First-principles data

compound  functional  remark  surface-diffusion hop rate per path, second-lowest-barrier direction, 25 °C [s⁻¹]  surface-diffusion hop rate per path, second-lowest-barrier direction, 100 °C [s⁻¹]  surface-diffusion hop rate per path, second-lowest-barrier direction, 250 °C [s⁻¹]  surface-diffusion hop rate per path, second-lowest-barrier direction, 400 °C [s⁻¹]
a single Si adatom on Cu(110)  transition-state theory on r²SCAN+rVV10  this method missed its lab check on barriers  9.1e-16  3.4e-10  0.00076  2.5